First-principles data

Compound	System	Functional	Remark	Hf 4f7/2 XPS peak position on a binding-energy scale zeroed at the adsorbate-free surface's vacuum level and calibrated with one measured line [eV]
aminated monoclinic HfO2(001), with 3.8 bridging NH2 and 3.8 bridging OH per nm²	surface Hf atom (bonded to 5 O and N, and to O of the adsorbate; 1.2 Å below the adsorbate-free surface's top heavy atom) beside reacted acetic acid (split into C2H3O2 (on Hf) and H (on N)), coverage 0.95 per nm²	HSE06 ΔSCF on r²SCAN+rVV10 geometries	its lab check passed, but had no case like this; the surface is metastable, as it has a lower form; its calibration, in a metal, may not carry over; other products may be lower; less sure for a transition metal in a compound	20.79